At the r2SCAN level, Sn substituting for Ir at the Σ3 (111)[1-10] symmetric tilt grain boundary in IrAl with the CsCl structure (most stable solute configuration, Γ = 1/0.62 atoms/nm²) shows a smallest Sn-Ir spacing around the Sn solute of 2.52 angstrom, a smallest Sn-Al spacing around the Sn solute of 2.72 angstrom, a Bader charge of the tin solute of -0.17 e and a Voronoi cell volume of the Sn solute of 17.1 Å^3.